Simulation summary

crystal & symmetry & case & functional & result & observed \\
\hline
Rb$_2$TlNpO$_6$ & I4/mmm, tetragonal & - & r²SCAN + SOC & valence spin splitting 0.00 meV; valence spin splitting coefficient α 0.00 eV Å; conduction spin splitting 0.00 meV; conduction spin splitting coefficient α 0.00 eV Å & - \\
CsKSiTeS$_2$ & C2/m, monoclinic & - & r²SCAN+rVV10 & mean Bader charge (Cs) 0.80 e; mean Bader charge (K) 0.82 e; mean Bader charge (Si) 2.19 e; mean Bader charge (Te) -0.95 e; mean Bader charge (S) -1.43 e & - \\
Tl$_2$Y$_2$Te$_3$Se & P3m1, trigonal & - & r²SCAN+rVV10 & nearest neighbours (Y–Se) 2.90 Å; nearest neighbours (Y–Te) 3.06 Å; nearest neighbours (Tl–Se) 3.37 Å; nearest neighbours (Tl–Te) 3.41 Å & - \\
La$_3$Ge$_5$ & Fdd2, orthorhombic & - & DFT-r2SCAN & states at the Fermi level per eV per atom of its element (La 5d) 0.72; states at the Fermi level per eV per atom of its element (La 4f) 0.091; states at the Fermi level per eV per atom of its element (Ge 4s) 0.035; states at the Fermi level per eV per atom of its element (Ge 4p) 0.24 & - \\
MnSn(PO$_4$)$_2$ & P2$_1$/m, monoclinic & - & r²SCAN+U & elastic constant (C46) 3.1 GPa & - \\
LiTbSe$_2$ & R$\bar{3}$m, rhombohedral & - & DFT-r2SCAN & shear modulus 26.6 GPa; Young's modulus 66.5 GPa; Poisson ratio 0.25; density 5.76 g/cm³; hydrostatic bulk modulus 43.3 GPa; universal anisotropy index 0.63 & - \\
BiInSn$_2$S$_5$ & Cmc2$_1$, orthorhombic & - & r²SCAN+rVV10 & mean Bader basin volume (Bi) 21.4 Å³; mean Bader basin volume (In) 17.6 Å³; mean Bader basin volume (Sn) 24.2 Å³; mean Bader basin volume (S) 27.3 Å³ & - \\
Cu$_3$TaTeS$_3$ & R3m, rhombohedral & - & DFT-r2SCAN & shear modulus 27.2 GPa; Young's modulus 67.1 GPa; Poisson ratio 0.23; density 5.61 g/cm³; hydrostatic bulk modulus 41.9 GPa; universal anisotropy index 0.28 & - \\
BaEuZnTe$_3$ & Cmcm, orthorhombic & - & r²SCAN+rVV10 & electrons per atom (filled shells, Ba 5p) 6.0; band centre from the Fermi level (filled shells, Ba 5p) -14.69 eV; electrons per atom (filled shells, Eu 5d) 1.6; electrons per atom (filled shells, Eu 4f) 6.9; band centre from the Fermi level (filled shells, Eu 4f) -0.16 eV; electrons per atom (filled shells, Zn 3d) 10 & - \\
NaScSnCl$_6$ & P$\bar{3}$1c, trigonal & - & r²SCAN+rVV10 & volume 25.9 Å³ per atom & - \\
ScNb$_3$Sn$_2$C$_2$ & P3m1, trigonal & 119Sn Mössbauer effect & DFT-r2SCAN & mean isomer shift against CaSnO3 or SnO2 2.02 mm/s & - \\
InIBr & C2, monoclinic & - & r²SCAN+rVV10 & hole mass (along b) 0.76 m_e; hole mass (at 2° from the normal to the bc plane) 0.80 m_e; hole mass (at 2° from c) 1.9 m_e & - \\
Fr$_4$NpF$_{10}$ & I4/m, tetragonal & - & DFT-r2SCAN & magnetisation 0.031 T & - \\
Rb$_2$MnGeS$_4$ & Fddd, orthorhombic & - & r²SCAN+rVV10 shifted to the HSE06 gap & refractive index at 589 nm (along a) 2.13; refractive index at 589 nm (along b) 2.02; refractive index at 589 nm (along c) 1.99 & - \\
LaMgNi$_2$Ge$_2$ & P$\bar{3}$m1, trigonal & - & DFT-r2SCAN & interband ε2 (0.5 eV) 63; interband ε2 (0.75 eV) 25; interband ε2 (1 eV) 16; interband ε2 (1.25 eV) 18; interband ε2 (1.5 eV) 13; interband ε2 (2 eV) 9.8 & - \\
Pd$_7$ZnSb$_2$ & I4/mmm, tetragonal & - & DFT-r2SCAN & quadrupole coupling size (Sb) 117 MHz; highest NQR line (Sb) 35.0 MHz & - \\
CuInSb$_2$Se$_5$ & Cmc2$_1$, orthorhombic & - & r²SCAN+rVV10 & mean electron mass 0.22 electron masses & - \\
XeF$_2$ & I4/mmm, tetragonal & - & r²SCAN+rVV10 & cohesive energy with spin-orbit coupling 1.31 eV/atom & - \\
Y$_5$Sc$_4$Rh$_4$ & I4/m, tetragonal & - & DFT-r2SCAN & absorption of a small sphere in water (400 to 700 nm) 15 μm²/μm³; absorption of a small sphere in water (700 to 1350 nm) 5.8 μm²/μm³ & - \\
Sr$_2$SnBi$_4$ & P$\bar{4}$m2, tetragonal & - & r²SCAN+rVV10 & unscreened plasma energy of free electrons 4.41 eV; least unscreened plasma energy over polarisations 0.90 eV; lowest plasmon 12.80 eV; sunlight absorbed by an opaque piece 46 %; daylight through a 10 nm film 37 %; width of hyperbolic range 0.45 eV & - \\
K3Li2ScF9 & P-3m1 & - & DFT-r2SCAN & energy of formation -3.21 eV per atom & - \\
KMn$_2$VCl$_8$ & C2/m, monoclinic & - & r²SCAN+U+rVV10 & hole mass (along [101]) 3.1 m_e; hole mass (at 5° from [10−1]) 12 m_e; hole mass (along b) 16 m_e & - \\
Cu2C4N2H3SCl & P-1 & - & r²SCAN+rVV10 & mean Bader basin volume (Cu) 13.6 Å³; mean Bader basin volume (C) 9.3 Å³; mean Bader basin volume (N) 12.1 Å³; mean Bader basin volume (H) 5.7 Å³; mean Bader basin volume (S) 18.5 Å³; mean Bader basin volume (Cl) 28.4 Å³ & - \\
CePt$_2$Si$_2$ & P4/nmm, tetragonal & - & DFT-HSE06 & calculated band gap 0.00 eV & band gap = 0 eV (CaBe2Ge2 type, a metal, no gap) \\